At the RPBE on r2SCAN geometries level, Rh-for-Ti substitution in amorphous Ti₄₂C₁₇N₄₁ (averaged over the different sites) (remark: not checked against measurements; a learned potential made the glass; only 1 site gave a value; sites were chosen for an easy hop of the host's atom) shows a vacancy binding energy, Eb, with a neighbouring Ti vacancy (positive if attractive) of 0.54 eV and an activation energy of the vacancy hop relative to that of Ti itself (difference in barriers minus vacancy binding) of -0.63 eV.
At the r2SCAN meta-GGA level, Hf-for-Ti substitution in amorphous Ti₄₂Si₈N₅₀ (averaged over the different sites) (remark: not checked against measurements; a learned potential made the glass; sites were chosen for an easy hop of the host's atom) shows a vacancy binding energy, Eb, with a neighbouring Ti vacancy (positive if attractive) of 0.04 eV, an energy barrier for hopping into an adjacent Ti vacancy of 0.94 eV and an activation energy of the vacancy hop relative to that of Ti itself (difference in barriers minus vacancy binding) of -0.31 eV.